Calculated properties

Crystal	Symmetry	System	Functional	E_vac − EF [eV]
ThAuSi	P-6m2	(10-11) surface, ending in Si over Th	r2SCAN meta-GGA	3.83
Pd2BaSb2	I4/mmm	(001) slab, outermost layer Sb, subsurface 2 Pd	r2SCAN+rVV10	4.69
CoCu2YBa2O7	Pmmm	(001) slab, outermost layer Ba, subsurface O	r2SCAN meta-GGA	0.98
Sn7Gd3	Cmmm	(110) slab, outermost layer Sn, subsurface Gd, Sn, Sn, Gd, Sn and Sn	r2SCAN meta-GGA	3.88
TaMn2Se6	C2/m	(40-1) slab, outermost layer Se, subsurface Ta	r2SCAN+rVV10	5.09
Y5Sb3	P63/mcm	(10-11) surface, ending in half a plane of Y over Sb	r2SCAN+rVV10	3.11
Tl5Sm3	Cmcm	(001) slab, outermost layer SmTl3, subsurface Tl	r2SCAN meta-GGA	3.68
B19 PdTi	-	(101) slab, outermost layer Pd, subsurface Pd	r2SCAN meta-GGA	4.43
Ga8CoDy2	P4/mmm	(100) slab, outermost layer 5 Ga, subsurface Dy2CoGa3	r2SCAN meta-GGA	4.55
Pd2IrMg3Y3	P-62m	(11-20) slab, outermost layer Mg, subsurface 2 Y	r2SCAN meta-GGA	3.05
PtLa4Te2S	P2/m	(100) slab, outermost layer La, subsurface PtTe	r2SCAN+rVV10	2.50
Al16Ru7Sc6	Fm-3m	(111) slab, outermost layer 3 Sc, subsurface 3 Al	r2SCAN meta-GGA	2.99
Al5InSr3Ba2	P-6m2	(0001) slab, outermost layer half a layer of SrIn, subsurface Ba	r2SCAN meta-GGA	2.80
Zr5Ni4Al	P4/m	(201) surface, ending in 2 Ni over Zr	r2SCAN meta-GGA	3.84
SnMoTi2	P4/mmm	(100) slab, outermost layer half a layer of MoSn, subsurface 2 Ti	r2SCAN meta-GGA	4.02
AuCoBa2N	P4/mmm	(100) slab, outermost layer half a layer of BaAu, subsurface BaCoN	r2SCAN meta-GGA	2.11